First-principles data

At the r²SCAN level, the Hf-Rh-Pt-Au compound HfRhPtAu in Pmmm shows a crystallographic density D_x of 17.28 g/cm3, an average nearest-neighbor distance of 2.786 angstrom, an a-axis lattice constant of 3.834 angstrom, a lattice constant b of 4.043 angstrom, a unit-cell edge length c of 4.175 angstrom and a ⟨d⟩ from the Hf site to its 12 NNs of 2.842 angstrom.

According to rMGGAC, ordered PtS0.75Se1.25 in P3m1 (+3% biaxial strain in the (0001) plane) has a computed energy band gap of 0.0 eV.

According to GGA-PBEsol, TiZr4 in I4/m (remark: without LO-TO splitting) has an ω_max(Γ) of 185 cm⁻¹.

At the r²SCAN level, ordered Mg0.25Zn0.75Te in P-43m shows a lowest optical-branch frequency at the BZ center (negative for an imaginary mode) of 55.77 cm⁻¹, a mean clamped-ion dielectric constant of 7.030, a n_∞ (orientational average) of 2.651 and an extraordinary minus ordinary refractive index of 0.000.

According to HSE, Ag2SnS2Te in Imm2 has a computed energy band gap of 0.9 eV.

According to GGA-PBEsol, α-quartz SiO2 has a lowest optical-branch frequency at the BZ center (negative for an imaginary mode) of 121.4 cm⁻¹, a direction-averaged lattice contribution to the thermal conductivity at 300 K of 5.223 W/mK, a lattice thermal conductivity perpendicular to the c axis at 300 K of 4.139 W/mK, a c-axis κ_lat at 300 K of 7.392 W/mK and an orientation-averaged phonon thermal conductivity at 300 K for isotopically pure material of 5.234 W/mK. When SiO2 (P3221) is measured, the thermal conductivity is 9 W/(m K) (quartz), the thermal conductivity is 6.19 W/(m K) (quartz, in the basal plane, 323 K) and the thermal conductivity is 10.4 W/(m K) (α-quartz, single crystal, along c, 300 K).

At the GGA-PBEsol level, ZnHg2SeTe2 in P3m1 shows a formation enthalpy of -0.2 eV/atom.

According to PET-OMAD-S (machine-learned potential), the Sc-Pd-Au compound Sc2PdAu in P4/mmm has a C44 of 50.01 GPa, a ν_VRH of 0.348, a longitudinal sound velocity v_l (polycrystalline) of 4.227 km/s, an aggregate shear-wave velocity V_S of 2.041 km/s and a Θ_D (elastic) of 260.0 K.

According to AM05+U, alpha-NaCoO2 (+2% biaxial strain in the (0001) plane) has a mean atomic volume of 10 A^3/atom.

At the MACE-MPA-0 (machine-learned potential) level, ordered Mg0.5Cd0.25Zn0.25Se in R3m shows a mean atomic volume of 21 A^3/atom.

At the r²SCAN level, the Nb-In-Pb compound NbInPb in Cmcm (on the lattice of NbInSn) (remark: without LO-TO splitting) shows an ω_max(Γ) of 207 cm⁻¹.

At the PBEsol on HSE06 bands + spin-orbit coupling level, ordered Sc0.25In0.5Al0.25N in Amm2 shows an electron mobility averaged over all directions at 300 K of 990.0 cm2/V·s and a Tr(μ_h)/3 at T = 300 K of 18.35 cm2/V·s.

At the HSEsol level, Na3O4F in I4/mmm shows a mean atomic volume of 12 A^3/atom.

According to HSE, the ruthenium arsenide Ru3As2 in P-3m1 (on the lattice of Ru3P2) (remark: without LO-TO splitting) has an ω_max(Γ) of 375 cm⁻¹.

At the GGA-PBEsol level, PbRuTeO6 in P312 (-2% biaxial strain in the (0001) plane) (remark: without LO-TO splitting) shows an ω_max(Γ) of 639 cm⁻¹.

According to PET-MAD-S 1.6 (machine-learned potential), ordered Mg0.25Cd0.5Hg0.25Se in I-42m (+2.4% biaxial strain in the (001) plane, other dimensions held) has a strain-induced change in total energy of 9.727 meV per atom and an avg. in-plane stress (+ = tension) of 2.175 GPa.

At the revTPSS level, the Pd-Zn compound Pd3Zn in Pm-3m (remark: doubtful) shows a DOS within ~0.2 eV of E_F of 0.937 states/eV per atom and a Fermi-surface average of v_F of 3.314 10⁵ m/s.

At the SevenNet-0 (machine-learned potential) level, the barium germanide BaGe2 in P-3m1 (remark: without LO-TO splitting) shows an ω_max(Γ) of 152 cm⁻¹.

At the rSCAN level, ordered ScPt2Zn0.5Cd0.5 in Cmmm (remark: doubtful: it includes the strain energy of another functional's geometry) shows an energy relative to the composition-weighted average of ScPt2Zn and ScPt2Cd in their I4/mmm forms of 8.834 meV per atom.

According to GGA-PBEsol, the Pt-Cu-Al compound Pt2Cu2Al in I4/mmm has a formation enthalpy of -0.5 eV/atom.

At the SG4 level, the francium rubidium hydride Fr2RbH3 in I4/mmm shows a m_h* (harmonic average over directions) of 0.594 m_e, a VRH shear modulus G of 7.72 GPa, a modulus of elasticity (Hill average) of 18.18 GPa, a C11 of 18.95 GPa and a C12 of 7.02 GPa.

At the r²SCAN level, ZnGa2SeSTe2 in P1 (-1% biaxial strain in the (100) plane) (remark: without LO-TO splitting) shows an ω_max(Γ) of 324 cm⁻¹.

At the r²SCAN level, Ac4AsPH4Br2 in C2/m shows a formation enthalpy of -1.5 eV/atom.

At the vdW-DF2 level, the calcium silver rhodium hydride CaAgRhH6 in F-43m (-1.5% uniaxial strain along [001]) shows a mean atomic volume of 10 A^3/atom.

At the PET-OMAD-S (machine-learned potential) level, Sc2SnS in R-3m shows a mean atomic volume of 20 A^3/atom.

According to PBEsol0, ordered GeSe0.5Te0.5 in R3m (+3% biaxial strain in the (0001) plane, other dimensions held) has a computed energy band gap of 1.4 eV.

At the AK13 level, ordered Si0.4375Ge0.5625 in P3m1 (+0.8% uniaxial strain along [0001]) shows a computed energy band gap of 1.0 eV.

At the GGA-PBEsol level, Ti5TaAl2C4 in P-3m1 shows a K_0 of 174 GPa.

At the r²SCAN level, the strontium calcium oxide Sr2CaO3 in P-3m1 (-0.5% biaxial strain in the (0001) plane) shows a strain-induced change in total energy of 0.612 meV per atom and an avg. in-plane stress (+ = tension) of -1.016 GPa.

At the r²SCAN level, the sodium silver gallium telluride NaAgGa2Te4 in I-4 (-1.5% biaxial strain in the (001) plane) shows a lowest optical-branch frequency at the BZ center (negative for an imaginary mode) of 26.04 cm⁻¹.

At the HISS level, WPt3 in P63/mmc shows a computed energy band gap of 0.0 eV.

At the GGA-PBEsol level, ordered Sn0.3Si0.7 in I-4m2 (remark: without LO-TO splitting) shows an ω_max(Γ) of 461 cm⁻¹.